Calculated properties

The band of the O-H stretch of weakly hydrogen-bonded OH bonded to Al and Si (one mode per cell) at the reacting site before the step Al-O-H* + Hf(NMe2)4 → Al-O-Hf(NMe2)3* + HNMe2 (earlier: AlMe3 monomer binds at O-H and loses Me as CH4, then H2O replaces the grafted group's Me with OH, releasing CH4 (twice)) on Q³ α-cristobalite SiO2(101) surface (4.9 SiOH nm⁻²) (1.6 nm² cell) was studied in rev-vdW-DF2, where its mean bond length ⟨r⟩ of the stretching bonds equals 0.989 angstrom.